Relaxed structures from a DFT study of these cases:
- C on O's site with added H near the interface of amorphous SiO2 on amorphous InGaZnO4
- C on O's site near the interface of amorphous SiO2 on amorphous InGaZnO4

They can include metastable forms and reference structures, such as a clean host or a free molecule. Learned potentials proposed many of the starting structures, and made any amorphous part.

A periodic cell (CGa20HIn20O149Si35Zn20, charge +7), relaxed in r2SCAN:
246
Lattice="11 0 0 0 11 0 0 0 26.3236" pbc="T T T"
Si 9.247 9.975 0.13
Zn 0.63 5.432 0.233
O 6.604 1.76 0.295
O 7.569 9.901 0.295
O 4.501 10.156 0.401
Zn 8.652 2.057 0.534
O 1.809 2.229 0.53
O 4.56 3.65 0.513
O 1.622 7.248 0.552
Ga 6.149 0.062 0.697
O 9.778 0.413 0.685
O 1.727 10.162 0.664
O 9.696 5.475 0.808
In 5.498 5.637 0.798
O 9.959 8.855 1.108
O 6.888 7.286 1.395
In 0.717 0.762 1.592
Zn 2.822 3.541 1.632
In 8.964 7.096 1.664
Ga 0.88 8.585 1.714
O 1.088 4.594 2.035
O 9.088 2.809 2.229
Zn 4.293 9.607 2.4
O 4.578 5.723 2.625
O 6.03 10.969 2.56
Ga 10.613 3.64 2.737
O 2.452 8.567 2.778
O 6.09 3.031 3.018
O 10.729 7.313 2.978
O 3.308 0.144 3.089
O 0.396 10.21 3.15
O 0.513 2.025 3.379
O 3.26 2.98 3.43
Zn 6.433 7.411 3.366
Zn 3.496 7.087 3.464
In 4.783 1.528 3.565
Zn 7.85 2.585 3.656
Ga 5.523 4.607 3.74
Zn 7.404 10.376 3.683
Zn 0.809 5.765 3.808
O 4.964 8.487 3.922
O 7.096 5.696 3.969
Ga 2.119 10.068 3.999
O 10.315 4.53 4.34
O 7.879 8.659 4.388
O 8.363 0.763 4.545
Ga 2.056 2.286 4.601
In 10.537 0.524 4.74
In 10.026 8.175 4.714
O 2.456 6.155 4.776
O 1.711 0.552 5.28
O 4.827 4.634 5.418
O 2.564 9.02 5.507
O 7.312 3.146 5.554
O 4.732 1.763 5.659
In 7.925 5.167 5.779
O 0.203 6.844 5.856
Zn 4.536 8.764 5.885
O 10.336 9.773 5.896
O 1.806 3.53 5.976
Zn 10.815 3.625 6.058
Ga 3.138 4.896 6.147
Ga 7.409 8.357 6.205
Ga 1.895 7.445 6.284
O 10.215 1.79 6.384
O 8.74 7.126 6.471
In 8.129 1.498 6.593
Ga 5.565 3.358 6.591
O 5.867 7.575 6.656
O 9.469 4.604 7.139
In 2.082 10.493 7.17
Ga 4.605 0.841 7.28
O 2.889 6.304 7.338
Ga 10.237 6.283 7.328
O 7.636 9.865 7.346
O 4.282 10.046 7.377
O 6.678 4.791 7.56
O 6.24 1.615 7.694
O 4.01 3.838 7.75
O 1.377 8.532 7.846
Zn 10.562 9.432 7.787
O 2.93 1.259 7.937
Ga 2.47 2.941 8.438
Zn 5.649 6.653 8.374
Zn 10.527 1.623 8.507
O 0.512 10.971 8.502
O 8.586 2.133 8.59
C 7.827 9.468 8.596
Ga 7.938 3.935 8.697
O 0.645 3.249 8.766
O 0.264 6.153 8.788
O 9.02 9.132 8.957
In 2.222 7.017 9.302
O 4.276 7.726 9.369
O 6.915 9.425 9.451
Ga 6.57 1.511 9.589
Ga 10.778 4.612 9.73
Zn 4.792 4.177 9.767
In 4.63 9.635 9.837
O 4.966 0.641 9.887
O 6.571 3.34 9.91
O 8.932 4.963 9.857
O 3.189 3.039 10.192
O 6.272 6.253 10.292
Zn 1.008 9.939 10.258
O 3.487 5.609 10.487
O 1.293 8.084 10.898
O 2.834 10.228 10.919
O 10.411 10.769 10.881
O 7.595 0.668 10.965
Ga 7.899 5.929 11.15
In 3.257 1.24 11.191
O 0.573 5.053 11.318
Ga 4.754 6.764 11.316
In 8.854 9.526 11.289
O 9.741 2.709 11.449
Zn 2.383 4.276 11.495
H 6.893 0.351 11.566
O 8.968 7.361 11.608
O 1.373 1.88 12.043
In 7.755 2.769 12.025
O 4.828 8.571 11.968
Ga 10.658 1.197 12.075
O 5.705 2.349 12.186
In 0.246 6.986 12.344
O 7.487 4.79 12.54
Zn 10.611 4.012 12.695
In 2.782 9.08 12.882
O 7.663 9.512 12.941
O 4.581 5.81 13.021
O 3.632 1.139 13.24
O 2.238 7.002 13.326
O 9.876 0.151 13.441
O 2.449 4.304 13.43
Si 5.184 1.571 13.54
O 10.387 8.555 13.489
O 6.007 0.159 13.632
O 10.203 5.67 13.64
Zn 8.543 7.829 13.648
Ga 5.823 9.2 13.555
O 1.345 10.292 13.721
Si 3.137 5.737 13.88
In 5.961 4.434 14.024
In 1.976 2.225 14.12
O 8.22 2.176 14.074
O 10.846 2.708 14.084
Si 10.826 9.988 14.141
Zn 7.912 0.208 14.189
O 6.636 7.698 14.361
O 4.15 9.249 14.525
O 5.264 2.652 14.703
Si 9.497 2.629 15.021
Si 9.808 5.576 15.231
O 3.512 5.721 15.438
O 9.165 4.129 15.53
O 8.697 6.775 15.458
O 6.465 5.362 15.691
Si 7.032 6.83 15.707
O 10.342 10.034 15.692
O 2.072 2.184 16.078
O 0.125 5.814 16.093
Si 4.079 9.774 16.112
O 9.789 1.586 16.205
O 5.439 10.633 16.268
O 2.779 10.666 16.401
O 7.918 10.865 16.408
Si 9.546 0.052 16.683
O 4.429 3.777 16.985
Si 3.639 5.169 16.992
O 6.632 7.612 17.038
O 4.172 8.555 17.146
Si 2.479 1.089 17.176
Si 6.527 0.229 17.292
O 6.332 1.826 17.422
O 2.137 5.018 17.573
Si 0.632 5.599 17.618
Si 4.981 2.601 17.933
O 4.512 6.159 17.927
Si 5.239 7.588 17.897
O 3.813 1.482 18.019
O 1.283 0.918 18.236
O 9.929 10.799 18.206
O 0.615 7.064 18.294
O 10.614 4.614 18.407
O 6.489 10.539 18.756
Si 10.925 0.77 19.074
O 10.071 2.138 19.218
O 5.34 3.235 19.383
O 5.713 8.093 19.361
Si 10.337 3.651 19.677
O 2.624 8.085 19.698
Si 1.128 7.457 19.761
Si 5.859 9.611 19.936
O 3.103 4.283 20.354
O 4.345 9.983 20.391
O 0.263 0.16 20.522
O 0.148 8.537 20.456
O 0.638 3.584 20.628
Si 4.655 3.974 20.622
O 9.075 4.199 20.592
O 1.181 6.133 20.688
Si 3.328 8.852 20.942
O 5.339 5.416 20.965
Si 1.718 4.671 21.064
O 6.698 9.674 21.323
Si 0.609 9.819 21.336
O 2.167 9.633 21.76
O 4.044 7.696 21.879
O 4.769 3.033 21.95
Si 8.721 3.93 22.13
Si 4.982 6.418 22.172
O 7.357 3.133 22.398
O 6.001 0.846 22.706
O 1.888 4.654 22.682
O 6.404 6.979 22.726
O 10.803 9.861 22.733
Si 5.962 2.436 22.839
O 9.98 3.196 22.831
Si 6.696 10.396 22.779
O 8.876 8.04 22.914
O 8.543 5.346 23.069
O 8.272 10.628 23.123
Si 7.885 6.847 23.284
O 4.331 5.493 23.394
Si 9.402 9.52 23.377
Si 2.921 4.832 23.871
O 6.006 9.591 24.028
Si 10.508 3.087 24.341
O 5.645 2.803 24.41
O 0.661 1.964 24.518
O 2.901 3.398 24.691
O 10.92 4.558 24.943
O 2.419 5.972 24.971
O 7.716 6.854 24.954
O 9.643 9.506 24.995
O 2.929 0.651 25.112
O 2.863 8.836 25.101
Si 2.115 2.082 25.223
O 9.12 2.824 25.209
In 8.742 4.949 25.367
In 6.279 8.314 25.536
Si 2.839 7.336 25.745
Si 2.985 10.244 25.911
Si 5.835 3.082 25.961
O 6.868 4.362 26.196
O 4.462 7.191 26.18

A periodic cell (CGa20HIn20O149Si35Zn20, charge +7), relaxed in r2SCAN:
246
Lattice="11 0 0 0 11 0 0 0 26.3236" pbc="T T T"
Si 9.324 10.022 0.099
Zn 0.609 5.511 0.245
O 6.664 1.774 0.339
O 7.661 9.908 0.333
O 1.741 7.216 0.443
O 4.571 10.202 0.416
Zn 8.68 2.15 0.543
O 1.949 2.284 0.533
O 9.808 0.506 0.576
O 4.593 3.614 0.551
O 9.703 5.807 0.725
O 1.813 10.195 0.681
Ga 6.254 0.065 0.763
In 5.47 5.637 0.806
O 10.154 8.989 1.073
O 6.817 7.299 1.277
In 0.737 0.816 1.403
Ga 1.014 8.486 1.596
In 8.971 7.351 1.732
Zn 2.863 3.576 1.75
O 1.132 4.612 1.984
O 9.057 3.167 2.116
Zn 4.341 9.611 2.379
O 4.407 5.642 2.587
O 6.1 10.969 2.613
Ga 10.716 3.602 2.723
O 2.529 8.617 2.733
O 0.006 7.312 2.834
O 0.404 1.901 3.106
O 6.071 3.102 3.05
O 3.416 0.101 3.231
Zn 6.588 7.532 3.307
In 4.858 1.534 3.521
Zn 7.881 2.752 3.532
Zn 3.518 7.114 3.494
O 8.347 8.535 3.487
O 0.326 10.107 3.493
O 3.257 2.963 3.566
Zn 0.915 5.78 3.699
Ga 5.432 4.664 3.756
Zn 7.523 10.341 3.801
O 5.01 8.428 3.905
O 6.963 5.765 3.993
Ga 2.131 10.079 4.011
O 8.477 0.984 4.351
O 10.557 4.484 4.353
In 10.27 8.441 4.42
In 10.602 0.729 4.671
O 2.463 6.187 4.841
Ga 2.646 2.223 5.135
O 1.695 0.639 5.378
O 4.814 4.706 5.489
O 2.52 9.082 5.507
O 7.235 3.294 5.558
Zn 4.935 9.341 5.586
O 4.452 1.812 5.727
O 6.846 10.019 5.676
In 7.795 5.325 5.817
O 0.172 7.127 5.826
O 9.761 9.788 6.008
Zn 10.875 3.682 6.079
Ga 3.154 5.015 6.235
O 1.934 3.533 6.311
Ga 1.924 7.529 6.277
In 8.105 1.577 6.383
O 10.207 1.859 6.394
O 8.616 7.209 6.418
Ga 8.066 8.968 6.479
Ga 5.508 3.368 6.614
O 9.44 4.699 7.099
Ga 10.177 6.417 7.199
O 4.295 10.049 7.207
In 2.18 10.514 7.189
O 2.859 6.397 7.4
O 6.27 1.782 7.521
Ga 4.712 0.778 7.584
O 6.652 4.986 7.668
Zn 10.603 9.536 7.765
O 4.086 3.894 7.872
O 1.376 8.619 7.916
O 2.987 1.259 8.092
O 6.74 8.259 8.056
Zn 10.523 1.678 8.445
Ga 2.45 2.994 8.376
O 8.535 9.463 8.386
O 0.529 0.038 8.493
O 8.548 2.128 8.528
Zn 5.743 6.553 8.639
Ga 7.914 3.997 8.701
O 0.183 6.286 8.72
O 0.609 3.309 8.789
C 7.477 8.885 8.899
In 2.216 7.066 9.333
O 5.377 0.36 9.417
Ga 6.893 1.459 9.422
O 4.313 7.691 9.444
Ga 10.739 4.736 9.639
Zn 4.794 4.077 9.831
O 6.608 3.251 9.92
O 8.891 4.985 9.898
O 7.173 9 10.119
In 4.768 9.532 10.105
O 3.135 3.038 10.207
Zn 1.033 9.944 10.237
O 3.368 5.608 10.54
O 6.187 6.062 10.521
O 10.354 10.669 10.818
O 2.92 10.283 10.886
O 7.592 0.614 11.037
O 1.358 8.126 11.01
In 3.133 1.289 11.239
O 0.46 5.056 11.299
Ga 7.872 5.845 11.286
Ga 4.655 6.655 11.431
H 6.761 0.362 11.482
O 9.556 2.64 11.466
Zn 2.263 4.266 11.495
In 8.817 9.569 11.574
O 8.921 7.302 11.712
Ga 10.539 1.156 11.994
O 1.238 1.867 12.016
O 5.461 2.054 12.008
In 7.55 2.662 12.064
O 4.759 8.48 12.077
In 0.192 6.942 12.362
Zn 10.435 3.965 12.634
O 7.425 4.665 12.646
In 2.702 9.012 12.921
O 4.482 5.708 13.094
O 7.606 9.425 13.219
O 9.79 0.067 13.35
O 3.451 1.073 13.305
O 2.318 4.245 13.445
O 2.153 6.933 13.393
Si 5.029 1.458 13.486
O 10.339 8.518 13.491
O 5.845 0.054 13.641
O 10.127 5.614 13.659
Zn 8.507 7.711 13.747
Ga 5.751 9.075 13.697
O 1.285 10.273 13.7
Si 3.027 5.649 13.934
O 8.108 2.068 14.1
In 1.814 2.192 14.138
O 10.72 2.669 14.061
Si 10.767 9.965 14.117
In 5.902 4.457 14.161
Zn 7.732 0.15 14.311
O 6.528 7.484 14.398
O 5.25 2.602 14.564
O 4.057 9.124 14.593
Si 9.389 2.565 15.015
Si 9.759 5.49 15.255
O 9.063 4.064 15.528
O 3.458 5.622 15.476
O 8.659 6.706 15.525
O 10.301 10.021 15.664
Si 6.992 6.738 15.797
O 6.467 5.251 15.868
O 2.027 2.131 16.087
O 0.093 5.697 16.094
O 9.715 1.539 16.205
Si 4.005 9.684 16.168
O 5.4 10.502 16.28
O 2.721 10.603 16.421
O 7.871 10.784 16.408
Si 9.5 0.004 16.683
O 4.393 3.695 16.982
Si 3.594 5.083 17.037
O 6.57 7.587 17.074
Si 2.427 1.034 17.186
O 4.095 8.482 17.217
Si 6.478 0.136 17.299
O 6.278 1.734 17.364
O 2.094 4.933 17.61
Si 0.588 5.519 17.634
Si 4.952 2.515 17.931
O 3.773 1.408 18.019
O 4.477 6.081 17.951
Si 5.183 7.523 17.951
O 1.229 0.868 18.237
O 9.887 10.729 18.195
O 0.579 7.001 18.274
O 10.557 4.539 18.404
O 6.472 10.472 18.764
Si 10.877 0.699 19.08
O 10.016 2.059 19.222
O 5.369 3.123 19.367
O 5.687 8.031 19.4
Si 10.306 3.571 19.681
Si 1.124 7.379 19.741
O 2.605 8.039 19.664
Si 5.841 9.56 19.96
O 3.117 4.11 20.287
O 4.32 9.943 20.364
O 0.228 0.062 20.505
O 0.146 8.431 20.478
O 0.64 3.484 20.58
Si 4.678 3.882 20.598
O 9.072 4.131 20.608
O 1.229 6.018 20.602
O 5.306 5.362 20.85
Si 3.317 8.797 20.914
Si 1.748 4.553 20.999
O 6.679 9.649 21.333
Si 0.602 9.736 21.334
O 2.163 9.572 21.74
O 4.047 7.639 21.826
O 4.832 2.991 21.949
Si 5.021 6.372 22.073
Si 8.756 3.898 22.165
O 7.412 3.071 22.451
O 6.464 6.94 22.527
O 1.947 4.564 22.605
O 6.008 0.805 22.747
O 10.825 9.813 22.739
O 10.052 3.212 22.849
Si 6.714 10.36 22.799
Si 6.002 2.397 22.876
O 8.895 8.018 22.866
O 8.573 5.33 23.038
O 8.299 10.61 23.08
Si 7.89 6.823 23.208
O 4.414 5.439 23.3
Si 9.409 9.486 23.356
Si 2.973 4.859 23.781
O 6.073 9.516 24.038
O 5.671 2.764 24.442
Si 10.559 3.162 24.373
O 0.721 2.043 24.582
O 2.972 3.478 24.68
O 2.445 6.105 24.715
O 7.667 6.832 24.855
O 10.96 4.635 24.959
O 9.637 9.479 24.971
O 2.991 0.705 25.105
O 2.93 8.911 25.073
Si 2.208 2.161 25.227
O 9.157 2.917 25.219
In 8.748 5.037 25.407
Si 2.91 7.364 25.602
In 6.342 8.291 25.598
Si 3.074 10.299 25.903
Si 5.871 3.081 25.988
O 4.491 7.16 26.076
O 6.877 4.378 26.203

A periodic cell (CGa20HIn20O149Si35Zn20, charge +7), relaxed in r2SCAN:
246
Lattice="11 0 0 0 11 0 0 0 26.3236" pbc="T T T"
Si 9.319 10.038 0.075
Zn 0.7 5.604 0.205
O 6.668 1.821 0.274
O 7.663 9.924 0.347
O 9.778 0.537 0.517
Zn 8.661 2.179 0.509
O 1.94 2.295 0.522
O 4.608 3.669 0.499
O 1.817 7.311 0.477
O 4.555 10.313 0.464
Ga 6.273 0.12 0.727
O 1.84 10.279 0.684
In 5.517 5.66 0.84
O 9.802 5.832 0.8
O 10.193 9.031 1.031
O 6.935 7.28 1.278
In 0.665 0.866 1.408
Ga 1.074 8.613 1.601
Zn 2.88 3.63 1.679
In 9.098 7.398 1.816
O 9.019 3.276 2.031
O 1.198 4.721 1.954
Zn 4.407 9.619 2.354
O 6.181 0.06 2.573
Ga 10.681 3.778 2.597
O 4.394 5.65 2.586
O 2.577 8.755 2.767
O 0.098 7.466 2.877
O 0.36 2.092 3.022
O 6.069 3.202 3.021
Zn 6.73 7.567 3.3
O 0.39 10.368 3.266
O 3.231 2.784 3.395
In 4.944 1.58 3.538
Zn 7.894 2.885 3.499
Zn 3.538 7.162 3.464
O 8.466 8.607 3.54
Zn 0.94 5.867 3.7
Zn 7.627 10.407 3.736
Ga 5.469 4.753 3.784
O 5.096 8.375 3.776
O 3.842 10.835 3.827
O 7.004 5.812 4.033
Ga 2.131 10.221 4.022
O 10.507 4.628 4.241
O 8.473 1.097 4.292
In 10.484 8.612 4.501
In 10.592 0.921 4.57
O 2.458 6.351 4.867
Ga 2.64 2.358 5.071
Zn 4.967 9.624 5.231
O 1.654 0.803 5.298
O 7.191 3.371 5.522
O 4.761 4.788 5.484
O 1.595 9.201 5.463
O 6.853 10.169 5.62
O 4.419 1.962 5.705
In 7.788 5.372 5.88
O 0.088 7.064 5.891
Zn 10.841 3.825 5.965
O 9.697 9.86 6.01
O 1.891 3.67 6.186
In 8.037 1.642 6.345
O 10.149 1.998 6.311
Ga 3.117 5.134 6.267
Ga 1.805 7.601 6.33
Ga 8.004 9.033 6.442
Ga 5.45 3.458 6.626
O 8.517 7.263 6.558
O 4.003 10.125 6.755
O 9.444 4.742 7.087
In 1.997 10.651 7.148
Ga 10.097 6.468 7.289
Ga 4.683 0.716 7.373
O 2.859 6.558 7.417
O 6.166 1.905 7.495
O 6.586 4.972 7.729
Zn 10.482 9.632 7.792
O 3.977 4.001 7.869
O 6.648 8.346 8.044
O 3.022 1.262 8.125
O 1.293 8.738 8.085
Zn 10.454 1.826 8.318
Ga 2.458 2.995 8.424
O 8.434 9.564 8.361
O 0.4 0.17 8.462
O 8.466 2.159 8.484
Zn 5.721 6.678 8.675
O 0.631 3.346 8.771
Ga 7.784 3.93 8.775
O 0.148 6.332 8.786
C 7.408 8.942 8.884
O 5.614 10.966 8.892
Ga 6.687 1.376 9.379
In 2.218 7.132 9.371
Ga 10.735 4.745 9.63
O 4.316 7.811 9.615
Zn 4.737 4.148 9.807
O 8.866 4.914 9.89
O 6.477 3.148 10.023
O 7.18 8.942 10.131
Zn 0.947 9.805 10.145
O 3.123 3.016 10.252
In 4.803 9.727 10.341
H 8.652 0.87 10.49
O 3.366 5.613 10.505
O 6.187 6.056 10.518
O 7.756 0.691 10.832
O 2.749 10.185 10.871
O 10.318 10.571 10.865
O 1.307 8.042 11.089
In 2.918 1.195 11.175
Ga 7.9 5.863 11.237
O 0.448 4.992 11.312
O 5.06 0.658 11.405
Ga 4.636 6.742 11.357
O 9.629 2.515 11.494
Zn 2.282 4.284 11.502
In 8.733 9.495 11.587
O 8.942 7.292 11.741
Ga 10.572 1.02 12.089
O 1.194 1.839 12.104
In 7.661 2.615 12.09
O 4.737 8.493 12.174
In 0.155 6.87 12.404
Zn 10.506 3.86 12.649
O 7.574 4.664 12.582
In 2.643 8.944 12.925
Si 5.053 1.108 13.001
O 5.738 2.6 13.013
O 4.455 5.72 13.028
O 3.485 1.241 13.309
O 7.574 9.379 13.272
O 2.125 6.893 13.438
O 9.774 10.963 13.418
O 2.348 4.215 13.462
O 10.357 8.411 13.63
O 10.147 5.505 13.679
O 1.272 10.235 13.747
Zn 8.507 7.69 13.815
Ga 5.726 9.011 13.78
O 5.829 0.011 13.865
In 5.944 4.492 13.896
Si 3.036 5.634 13.935
O 10.752 2.612 14.132
O 8.165 2.02 14.162
In 1.839 2.187 14.203
Si 10.771 9.879 14.199
Zn 7.749 0.116 14.361
O 6.511 7.385 14.408
O 4.016 9.066 14.638
Si 9.43 2.505 15.092
Si 9.783 5.413 15.27
O 3.506 5.597 15.464
O 8.634 6.586 15.527
O 9.111 3.996 15.62
O 6.438 5.063 15.71
Si 6.968 6.565 15.768
O 10.326 9.964 15.751
O 2.013 2.009 16.145
O 0.119 5.68 16.09
Si 3.99 9.554 16.23
O 9.742 1.477 16.281
O 5.409 10.319 16.392
O 7.882 10.725 16.446
O 2.729 10.484 16.537
O 4.383 3.567 16.842
Si 9.507 10.945 16.753
Si 3.62 4.987 16.997
O 6.567 7.354 17.084
O 4.08 8.287 17.207
Si 6.485 0.05 17.334
Si 2.419 0.932 17.255
O 6.236 1.648 17.325
O 2.118 4.853 17.568
Si 0.626 5.479 17.622
Si 4.93 2.458 17.902
O 4.514 5.912 17.98
Si 5.188 7.377 17.97
O 3.757 1.361 18.076
O 1.227 0.768 18.309
O 0.632 6.962 18.258
O 9.861 10.684 18.276
O 10.598 4.505 18.398
O 6.536 10.441 18.82
Si 10.863 0.661 19.141
O 10.035 2.042 19.24
O 5.341 3.177 19.283
O 5.712 7.974 19.378
Si 10.342 3.555 19.687
Si 1.135 7.359 19.734
O 2.631 7.982 19.668
Si 5.861 9.498 19.965
O 3.135 4.172 20.323
O 4.333 9.898 20.317
O 0.169 8.444 20.441
O 0.196 0.063 20.587
O 0.679 3.468 20.586
Si 4.7 3.902 20.568
O 9.104 4.131 20.592
O 1.186 6.013 20.62
O 5.366 5.36 20.857
Si 3.336 8.766 20.902
Si 1.748 4.567 21.028
O 6.652 9.58 21.363
Si 0.622 9.714 21.351
O 2.191 9.556 21.721
O 4.074 7.625 21.825
O 4.877 2.96 21.877
Si 8.781 3.901 22.149
Si 5.047 6.359 22.084
O 7.449 3.048 22.416
O 1.928 4.612 22.637
O 6.468 6.932 22.59
O 6.039 0.793 22.74
Si 6.032 2.39 22.837
O 10.086 3.235 22.834
O 8.905 8.009 22.815
O 10.881 9.736 22.776
Si 6.748 10.349 22.797
O 8.591 5.325 23.006
O 8.348 10.607 22.988
Si 7.927 6.806 23.199
O 4.415 5.424 23.29
Si 9.422 9.466 23.325
Si 2.973 4.89 23.804
O 6.157 9.545 24.086
O 5.677 2.803 24.385
Si 10.579 3.211 24.361
O 0.724 2.078 24.566
O 2.968 3.508 24.689
O 2.498 6.144 24.768
O 7.77 6.839 24.853
O 9.573 9.466 24.947
O 10.984 4.684 24.96
O 3.007 0.746 25.071
O 2.992 8.964 25.084
Si 2.204 2.185 25.223
O 9.178 2.975 25.207
In 8.805 5.078 25.486
Si 2.983 7.423 25.631
In 6.457 8.283 25.616
Si 5.878 3.133 25.929
Si 3.092 10.363 25.902
O 4.564 7.213 26.102
O 6.89 4.423 26.158

A periodic cell (CGa20HIn20O149Si35Zn20, charge +6, net moment 1 μB), relaxed in r2SCAN:
246
Lattice="11 0 0 0 11 0 0 0 26.3236" pbc="T T T"
Si 9.366 10.065 0.133
O 6.708 1.813 0.314
Zn 0.68 5.599 0.254
O 7.705 9.98 0.416
O 4.601 10.263 0.406
Zn 8.731 2.119 0.517
O 4.638 3.676 0.494
O 1.825 7.288 0.46
O 9.904 0.526 0.622
O 1.949 2.303 0.582
O 1.843 10.246 0.662
Ga 6.268 0.129 0.804
In 5.541 5.68 0.824
O 9.772 5.778 0.857
O 10.206 8.97 1.012
O 6.918 7.317 1.282
In 0.804 0.85 1.588
Ga 1.079 8.591 1.583
Zn 2.944 3.69 1.66
In 9.082 7.379 1.844
O 1.206 4.712 1.974
O 9.15 3.067 2.115
Zn 4.323 9.724 2.375
O 4.386 5.687 2.542
O 6.074 0.019 2.644
Ga 10.717 3.778 2.663
O 2.558 8.73 2.781
O 0.101 7.451 2.871
O 6.059 3.171 3.006
O 3.332 0.251 3.14
O 0.601 2.176 3.312
Zn 6.67 7.582 3.305
O 0.334 10.377 3.255
Zn 7.867 2.867 3.51
O 3.356 3.114 3.471
Zn 3.533 7.17 3.451
In 4.857 1.595 3.612
O 8.443 8.586 3.554
Zn 0.942 5.876 3.729
Zn 7.583 10.39 3.749
Ga 5.375 4.702 3.756
O 5.045 8.467 3.805
O 6.902 5.821 4.024
Ga 2.097 10.227 4.003
O 10.445 4.698 4.238
O 8.451 1.065 4.287
In 10.466 8.552 4.51
Ga 2.14 2.443 4.636
In 10.523 0.8 4.677
O 2.473 6.343 4.853
O 1.646 0.764 5.305
Zn 5.089 9.383 5.441
O 7.174 3.379 5.517
O 4.757 4.777 5.497
O 1.645 9.181 5.455
O 4.506 1.796 5.69
O 6.883 10.142 5.658
In 7.66 5.408 5.899
O 0.102 7.047 5.918
O 1.764 3.679 5.999
Zn 10.736 3.856 5.968
O 9.763 9.875 6.002
Ga 3.066 5.036 6.235
In 8.004 1.645 6.343
O 10.11 2.017 6.322
Ga 1.837 7.566 6.317
Ga 5.365 3.329 6.511
O 8.533 7.267 6.53
Ga 8.073 9.043 6.455
O 4.044 10.08 6.772
O 9.349 4.742 7.125
In 2.03 10.649 7.132
Ga 10.08 6.448 7.305
Ga 4.735 0.696 7.37
O 2.848 6.48 7.399
O 6.187 1.94 7.533
O 3.909 3.901 7.807
O 6.572 5.048 7.784
Zn 10.522 9.606 7.82
O 6.651 8.356 8.05
O 1.34 8.727 8.111
O 3.077 1.174 8.187
Zn 10.443 1.801 8.325
O 0.427 0.175 8.419
O 8.458 9.554 8.364
O 8.485 2.175 8.518
Ga 2.469 2.886 8.482
Ga 7.822 3.996 8.748
Zn 5.744 6.662 8.691
O 0.657 3.305 8.782
O 0.166 6.289 8.781
O 5.675 0.003 8.938
C 7.416 8.947 8.882
Ga 6.846 1.41 9.332
In 2.238 7.061 9.353
O 4.318 7.78 9.599
Zn 4.763 4.095 9.736
Ga 10.766 4.71 9.653
O 8.903 4.922 9.925
O 6.52 3.171 10.026
O 7.187 8.96 10.129
Zn 1.002 9.734 10.098
O 3.167 2.962 10.287
In 4.783 9.696 10.287
O 3.44 5.56 10.486
O 6.246 6.125 10.559
O 10.376 10.516 10.8
O 2.764 10.167 10.873
O 7.562 0.669 11.021
O 1.365 7.993 11.096
In 2.923 1.161 11.237
H 6.653 0.405 11.333
O 0.501 4.98 11.323
Ga 7.94 5.885 11.258
Ga 4.668 6.724 11.364
O 5.058 0.533 11.546
O 9.652 2.545 11.465
Zn 2.337 4.271 11.508
In 8.748 9.545 11.539
O 8.98 7.322 11.752
Ga 10.55 1.004 11.944
O 1.179 1.813 12.121
In 7.689 2.652 12.056
O 4.741 8.487 12.168
In 0.161 6.87 12.404
O 7.594 4.681 12.603
Zn 10.55 3.844 12.651
In 2.652 8.909 12.908
O 5.749 2.587 13.028
O 4.46 5.72 13.047
Si 5.05 1.107 13.104
O 7.566 9.428 13.222
O 9.806 10.973 13.347
O 3.48 1.267 13.368
O 2.367 4.195 13.473
O 2.123 6.875 13.467
O 10.165 5.503 13.68
O 10.386 8.416 13.657
O 1.311 10.23 13.744
Zn 8.519 7.746 13.795
Ga 5.727 9.036 13.77
In 5.956 4.481 13.889
Si 3.04 5.619 13.948
O 5.838 0.033 13.987
O 8.187 2.035 14.151
In 1.805 2.174 14.225
O 10.763 2.673 14.19
Si 10.796 9.906 14.163
Zn 7.792 0.134 14.327
O 6.538 7.435 14.403
O 4.02 9.07 14.641
Si 9.42 2.54 15.105
Si 9.78 5.427 15.264
O 3.506 5.58 15.481
O 8.643 6.613 15.513
O 9.073 4.028 15.627
O 6.426 5.099 15.696
O 10.338 10.037 15.711
Si 6.978 6.592 15.75
O 0.11 5.667 16.108
O 2.017 1.986 16.167
Si 3.985 9.53 16.239
O 9.71 1.521 16.312
O 5.401 10.282 16.446
O 7.888 10.72 16.442
O 2.729 10.462 16.57
Si 9.508 10.974 16.741
O 4.393 3.553 16.861
Si 3.628 4.973 17.007
O 6.57 7.36 17.078
O 4.062 8.245 17.197
Si 6.496 0.035 17.338
Si 2.425 0.915 17.278
O 6.24 1.632 17.325
O 2.125 4.839 17.581
Si 0.627 5.454 17.632
Si 4.94 2.44 17.914
O 4.529 5.893 17.991
Si 5.191 7.363 17.961
O 3.765 1.348 18.097
O 1.241 0.765 18.346
O 0.631 6.929 18.287
O 9.875 10.68 18.257
O 10.61 4.471 18.413
O 6.563 10.441 18.832
Si 10.864 0.638 19.153
O 10.031 2.017 19.278
O 5.368 3.151 19.297
O 5.716 7.968 19.368
Si 10.354 3.531 19.708
O 2.641 7.959 19.678
Si 1.151 7.322 19.758
Si 5.875 9.489 19.96
O 3.155 4.124 20.328
O 4.345 9.883 20.316
O 0.184 8.396 20.479
O 0.18 0.014 20.593
O 0.696 3.433 20.597
Si 4.724 3.878 20.58
O 9.131 4.133 20.619
O 1.222 5.976 20.641
O 5.373 5.345 20.86
Si 3.353 8.748 20.905
Si 1.774 4.524 21.041
O 6.667 9.568 21.357
Si 0.634 9.681 21.369
O 2.209 9.543 21.721
O 4.091 7.608 21.83
O 4.909 2.95 21.898
Si 5.063 6.341 22.094
Si 8.806 3.914 22.178
O 7.476 3.057 22.441
O 1.959 4.552 22.648
O 6.488 6.916 22.584
O 6.074 0.789 22.742
O 10.914 9.708 22.805
Si 6.791 10.347 22.783
Si 6.065 2.385 22.861
O 10.112 3.25 22.862
O 8.916 8.021 22.876
O 8.392 10.623 22.93
O 8.61 5.338 23.037
Si 7.929 6.819 23.239
O 4.434 5.398 23.294
Si 9.444 9.488 23.352
Si 2.99 4.871 23.818
O 6.235 9.525 24.069
O 5.718 2.786 24.413
Si 10.595 3.215 24.393
O 0.74 2.087 24.601
O 2.973 3.511 24.739
O 2.501 6.152 24.727
O 7.749 6.843 24.887
O 10.989 4.694 24.987
O 9.569 9.568 24.967
O 3.016 0.753 25.107
O 2.992 8.957 25.061
O 9.192 2.966 25.226
Si 2.21 2.184 25.277
In 8.813 5.079 25.497
Si 2.989 7.415 25.608
In 6.458 8.335 25.664
Si 3.106 10.345 25.902
Si 5.92 3.12 25.961
O 4.57 7.203 26.064
O 6.925 4.413 26.192
